r2SCAN gives Fe3Co3Pt [#107] a theoretical density of 10.59 g/cm3 and a mean distance to the closest neighbouring atom of 2.475 angstrom.
r2SCAN predicts that YCuMo2O8 [#2] has a theoretical density of 5.155 g/cm3, a mean distance to the closest neighbouring atom of 1.862 angstrom, a lattice constant a of 4.977 angstrom, a unit cell dimension b of 6.004 angstrom, a length of lattice vector c of 6.038 angstrom and an average distance between Mo and its 6 nearest neighbours of 1.966 angstrom.
PBEsol predicts that EuZn2 [Imma] has a theoretical density of 7.614 g/cm3, a mean distance to the closest neighbouring atom of 2.766 angstrom, a lattice constant a of 4.552 angstrom, a unit cell dimension b of 7.316 angstrom, a length of lattice vector c of 7.406 angstrom and an average distance between Zn and its 10 nearest neighbours of 2.971 angstrom.
PBEsol gives DyTi2In4 [#139] a theoretical density of 8.002 g/cm3, a mean distance to the closest neighbouring atom of 2.920 angstrom, a lattice constant a of 7.252 angstrom, a length of lattice vector c of 5.662 angstrom and an average distance between In and its 9 nearest neighbours of 2.977 angstrom.
r2SCAN predicts that Ta2V2GaGe [#12] has a theoretical density of 11.15 g/cm3, a mean distance to the closest neighbouring atom of 2.645 angstrom, an average distance between Ga and its 6 nearest neighbours of 2.534 angstrom and an average distance between Ge and its 6 nearest neighbours of 2.519 angstrom.
r2SCAN predicts that Pd3Rh4PtAg4 [#8] has a theoretical density of 12.33 g/cm3, a mean distance to the closest neighbouring atom of 2.692 angstrom, a lattice constant a of 9.571 angstrom, a unit cell dimension b of 5.529 angstrom, a length of lattice vector c of 8.391 angstrom and an angle between the a and c axes of the conventional cell of 124.6 °.
r2SCAN+rVV10 predicts that CrSb3Se4S4 [#12] has a theoretical density of 4.995 g/cm3, a mean distance to the closest neighbouring atom of 2.537 angstrom, a lattice constant a of 12.78 angstrom, a unit cell dimension b of 7.376 angstrom, a length of lattice vector c of 7.467 angstrom and an angle between the a and c axes of the conventional cell of 125.6 °.
r2SCAN+D3(BJ) predicts that In2Se2S3 [#12] has a theoretical density of 4.569 g/cm3, a mean distance to the closest neighbouring atom of 2.520 angstrom, a lattice constant a of 12.38 angstrom, a unit cell dimension b of 3.790 angstrom, a length of lattice vector c of 9.002 angstrom and an angle between the a and c axes of the conventional cell of 123.7 °.
HSE06 predicts that Y2TaNbN4O2 [Pm] has a theoretical density of 6.929 g/cm3, a mean distance to the closest neighbouring atom of 2.018 angstrom, a lattice constant a of 5.783 angstrom, a unit cell dimension b of 3.641 angstrom, a length of lattice vector c of 6.144 angstrom and an angle between the a and c axes of the conventional cell of 90.26 °.
HSE06 gives CaZnTa2N2O4 [#121] a theoretical density of 7.936 g/cm3, a mean distance to the closest neighbouring atom of 2.084 angstrom, an average distance between Ca and its 8 nearest neighbours of 2.583 angstrom and an average distance between Zn and its 8 nearest neighbours of 2.506 angstrom.
r2SCAN gives Sc4Ta3NbO16 [#5] a theoretical density of 6.321 g/cm3, a mean distance to the closest neighbouring atom of 1.950 angstrom, a lattice constant a of 9.592 angstrom, a unit cell dimension b of 11.40 angstrom, a length of lattice vector c of 7.029 angstrom and an angle between the a and c axes of the conventional cell of 132.9 °.
r2SCAN gives Mg2Cd2Hg4TeSe7 [#107] a theoretical density of 7.712 g/cm3, a mean distance to the closest neighbouring atom of 2.814 angstrom, a lattice constant a of 5.688 angstrom, a length of lattice vector c of 23.38 angstrom, an average distance between Te and its 6 nearest neighbours of 2.908 angstrom and an average distance between Se and its 6 nearest neighbours of 2.866 angstrom.
r2SCAN predicts that TiV3N4 [#221] has a theoretical density of 6.007 g/cm3, a mean distance to the closest neighbouring atom of 2.070 angstrom, a lattice constant a of 4.140 angstrom, an average distance between Ti and its 6 nearest neighbours of 2.070 angstrom and an average distance between V and its 6 nearest neighbours of 2.070 angstrom.
r2SCAN gives RuPt7Al8 [#221] a theoretical density of 12.29 g/cm3, a mean distance to the closest neighbouring atom of 2.635 angstrom, a lattice constant a of 6.103 angstrom, an average distance between Ru and its 8 nearest neighbours of 2.627 angstrom and an average distance between Pt and its 8 nearest neighbours of 2.645 angstrom.
r2SCAN predicts that SrNi3O4 [#223] has a theoretical density of 6.408 g/cm3, a mean distance to the closest neighbouring atom of 2.013 angstrom, a lattice constant a of 5.538 angstrom and an average distance between Sr and its 8 nearest neighbours of 2.398 angstrom.
r2SCAN+D3(BJ) predicts that PtSeS [#156] has a theoretical density of 8.626 g/cm3, a mean distance to the closest neighbouring atom of 2.441 angstrom, an average distance between Se and its 3 nearest neighbours of 2.484 angstrom and an average distance between S and its 3 nearest neighbours of 2.419 angstrom.
r2SCAN predicts that CaPtIn6 [#123] has a theoretical density of 7.553 g/cm3, a mean distance to the closest neighbouring atom of 2.871 angstrom and an average distance between Pt and its 8 nearest neighbours of 2.787 angstrom.
rev-vdW-DF2 gives InGa3Sb4Se4Te8 [#6] a theoretical density of 6.184 g/cm3, a mean distance to the closest neighbouring atom of 2.804 angstrom, a lattice constant a of 7.341 angstrom, a unit cell dimension b of 4.114 angstrom, a length of lattice vector c of 19.44 angstrom and an angle between the a and c axes of the conventional cell of 100.7 °.
r2SCAN predicts that CrPt5 [#189] has a theoretical density of 18.75 g/cm3, a mean distance to the closest neighbouring atom of 2.745 angstrom, a lattice constant a of 4.759 angstrom, a length of lattice vector c of 4.638 angstrom and an average distance between Pt and its 12 nearest neighbours of 2.779 angstrom.
r2SCAN predicts that Fe2Pd2Ni5 [#12] has a theoretical density of 9.564 g/cm3, a mean distance to the closest neighbouring atom of 2.471 angstrom, a lattice constant a of 10.80 angstrom, a unit cell dimension b of 3.593 angstrom, a length of lattice vector c of 5.814 angstrom and an angle between the a and c axes of the conventional cell of 108.1 °.
PBEsol predicts that Li2HPS4 [#1] has a theoretical density of 2.000 g/cm3, a mean distance to the closest neighbouring atom of 1.958 angstrom, a lattice constant a of 5.315 angstrom, a unit cell dimension b of 5.480 angstrom, a length of lattice vector c of 6.195 angstrom and an average distance between Li and its 4 nearest neighbours of 2.455 angstrom.
rev-vdW-DF2 gives SeS7 [#1] a theoretical density of 2.548 g/cm3, a mean distance to the closest neighbouring atom of 2.013 angstrom, a lattice constant a of 5.197 angstrom, a unit cell dimension b of 6.661 angstrom, a length of lattice vector c of 6.664 angstrom and an average distance between Se and its 2 nearest neighbours of 2.267 angstrom.
r2SCAN predicts that CaMgLa4Zn6 [#139] has a theoretical density of 5.674 g/cm3, a mean distance to the closest neighbouring atom of 3.092 angstrom, a lattice constant a of 5.140 angstrom, a length of lattice vector c of 22.43 angstrom, an average distance between Ca and its 8 nearest neighbours of 3.048 angstrom and an average distance between Mg and its 8 nearest neighbours of 3.048 angstrom.
r2SCAN gives Mn2VGeN [#140] (remark: doubtful) a theoretical density of 6.545 g/cm3, a mean distance to the closest neighbouring atom of 2.125 angstrom, a lattice constant a of 5.534 angstrom, a length of lattice vector c of 8.199 angstrom and an average distance between V and its 2 nearest neighbours of 2.050 angstrom.
PBEsol predicts that Mg3CuS2Te2 [C2] has a theoretical density of 3.714 g/cm3, a mean distance to the closest neighbouring atom of 2.407 angstrom, a lattice constant a of 12.64 angstrom, a unit cell dimension b of 6.167 angstrom, a length of lattice vector c of 5.717 angstrom and an angle between the a and c axes of the conventional cell of 113.9 °.
HSE06 predicts that Cs2Tl3Br5 [C2/m] has a theoretical density of 4.878 g/cm3, a mean distance to the closest neighbouring atom of 3.357 angstrom, a lattice constant a of 17.52 angstrom, a unit cell dimension b of 4.881 angstrom, a length of lattice vector c of 12.56 angstrom and an angle between the a and c axes of the conventional cell of 125.8 °.
r2SCAN predicts that Nb3FeNi [Fmmm] has a theoretical density of 8.375 g/cm3, a mean distance to the closest neighbouring atom of 2.448 angstrom, a lattice constant a of 5.209 angstrom, a unit cell dimension b of 8.588 angstrom, a length of lattice vector c of 13.94 angstrom and a mean nearest-neighbor distance d_NN(Ni) of 2.205 angstrom.
HSE06 predicts that B8P2As2BiSb3 [#6] has a theoretical density of 5.864 g/cm3, a mean distance to the closest neighbouring atom of 2.074 angstrom, a lattice constant a of 6.093 angstrom, a unit cell dimension b of 3.517 angstrom, a length of lattice vector c of 11.71 angstrom and an angle between the a and c axes of the conventional cell of 99.99 °.
r2SCAN gives Al4P3N [#221] a theoretical density of 3.131 g/cm3, a mean distance to the closest neighbouring atom of 2.424 angstrom, a lattice constant a of 4.848 angstrom, an average distance between N and its 6 nearest neighbours of 2.424 angstrom and an average distance between P and its 6 nearest neighbours of 2.424 angstrom.
HSE06 predicts that Ir4BiAs3S4 [#146] has a theoretical density of 10.86 g/cm3, a mean distance to the closest neighbouring atom of 2.363 angstrom, a lattice constant a of 8.393 angstrom, a length of lattice vector c of 10.01 angstrom, an average distance between Bi and its 4 nearest neighbours of 2.562 angstrom and an average distance between As and its 4 nearest neighbours of 2.431 angstrom.
r2SCAN predicts that In6P4SbAs [Pm] has a theoretical density of 5.061 g/cm3, a mean distance to the closest neighbouring atom of 2.590 angstrom, a lattice constant a of 6.033 angstrom, a unit cell dimension b of 4.275 angstrom, a length of lattice vector c of 12.84 angstrom and an angle between the a and c axes of the conventional cell of 90.01 °.
r2SCAN predicts that CdIn2SnAs2P2 [#42] has a theoretical density of 5.172 g/cm3, a mean distance to the closest neighbouring atom of 2.570 angstrom, a lattice constant a of 8.508 angstrom, a unit cell dimension b of 8.515 angstrom, a length of lattice vector c of 11.92 angstrom and an average distance between As and its 4 nearest neighbours of 2.630 angstrom.